When AlFe$_{5}$Sc$_{2}$B$_{2}$ in P4/mbm is calculated with r²SCAN, the nearest neighbours (Fe–B) is 2.13 Å, the nearest neighbours (Sc–B) is 2.49 Å and the nearest neighbours (Fe–Al) is 2.59 Å.